Calculated properties

At the PBEsol level, a sheet of Hf3VSe8 (+1.6% biaxial strain in its plane) (remark: doubtful) shows an energy relative to the unstrained cell of 4.637 meV/atom and a mean in-plane stress, positive in tension of 1.179 N/m.

According to PBE, cubic BNb4Ni2 (Fd-3m) has a magnetic moment of 0.0 μB per atom.

According to r2SCAN, orthorhombic Ba2O9SrTi3 (Cmmm) (-1% (001) biaxial strain) has a computed smallest direct gap of 2.360 eV.

At the r2SCAN level, W3Ge2Si4 (Fmm2) shows a longest distance from Si to its first shell of neighbours of 2.702 Å.

At the GLLB-SC level, ilmenite NaNbO3 (remark: doubtful) shows a hole mass (harmonic mean over directions) of 3.426 m_e.

According to PBE, orthorhombic MoSi2Zr (Pmmm) has a formation energy of -0.3 eV per atom.

At the PBE level, tetragonal O4SiTi (P4_122) shows a formation energy of -2.9 eV per atom.

According to PBE+U, cubic Fe4MnO8Zn (F-43m) has a magnetic moment of 1.1 μB per atom. When Mn0.5Zn0.5Fe2O4 (alloy, spinel, Fd-3m) is measured, the saturation moment per atom is 1 μB.

At the PBEsol level, W2MoO9 (P-3m1) (+1.2% biaxial strain in the (11-20) plane) (remark: doubtful) shows a hole mass (harmonic mean over directions) of 1.768 m_e.

According to PET-MAD-S 1.6 (machine-learned potential), TaVS5 (C2/m) (remark: without LO-TO splitting) has a highest zone-center phonon of 481 cm⁻¹.

At the LDA level, trigonal N3NbTaV (P3m1) shows a lattice constant a of 2.858 Å, a lattice constant c of 8.307 Å, a density of 10.37 g/cm³, a mean distance to the nearest neighbour of 2.137 Å, a shortest distance from V to its first shell of neighbours of 2.084 Å and a longest distance from V to its first shell of neighbours of 2.091 Å.

At the PBEsol level, BiPO4 (Cmcm) (+2.25% biaxial strain in the (010) plane) shows a longest distance from Bi to its first shell of neighbours of 2.664 Å and a strain normal to the (010) plane of -1.062 %.